compound, space group, case, functional, remark, surface energy per unit area [J m-2]
TaW2MoP4 (tantalum tungsten molybdenum phosphide), P-6m2, "(11-20)-oriented surface, 4.8 Å film", HSE06, doubtful: it includes the strain energy of another functional's geometry, 2.38
In2AlN3, P-3m1, "(11-20) surface, 7.9 Å film", PET-OMat-S (machine-learned potential), -, 1.48